crystal & space group & system & functional & remark & net spin moment of the cell [μB] \\
\hline
Ga$_3$Al$_3$P$_2$As$_4$ & P3m1, no. 156 & titanium at the gallium position (Ti$_\text{Ga}$) (site 3 of 3), 1 in 9 & WC & doubtful & 1 \\